DFT results

r2SCAN+rVV10 predicts that CsNdS2 (R-3m, No. 166) has a rms displacement along one axis at 0 K (Cs) of 0.047 Å, a rms displacement along one axis at 0 K (Nd) of 0.036 Å and a rms displacement along one axis at 0 K (S) of 0.053 Å. r2SCAN+U predicts that SrCu3Mn4O12 (Im-3) has a rms displacement along one axis at 0 K (Sr) of 0.034 Å, a rms displacement along one axis at 0 K (Cu) of 0.038 Å, a rms displacement along one axis at 0 K (Mn) of 0.034 Å and a rms displacement along one axis at 0 K (O) of 0.052 Å. r2SCAN meta-GGA gives Ca2MnAs2 (Ibam, No. 72) a rms displacement along one axis at 0 K (Ca) of 0.054 Å, a rms displacement along one axis at 0 K (Mn) of 0.046 Å and a rms displacement along one axis at 0 K (As) of 0.044 Å. r2SCAN meta-GGA predicts that AlTiN2 (P4/mmm) has a rms displacement along one axis at 0 K (Al) of 0.046 Å, a rms displacement along one axis at 0 K (Ti) of 0.037 Å and a rms displacement along one axis at 0 K (N) of 0.049 Å.